r²SCAN+rVV10 run on C14H10N4 (P-1) finished: elastic modulus c24 = -0.9 GPa, elastic modulus c25 = 0.6 GPa, elastic modulus c26 = 0.9 GPa, elastic modulus c34 = 5.8 GPa, elastic modulus c35 = 21.4 GPa, elastic modulus c36 = -2.4 GPa
r²SCAN run on Mg2Ir2Al (Immm) finished: optical dielectric constant (real part, 633 nm) = -1.7, optical dielectric constant (imaginary part, 633 nm) = 22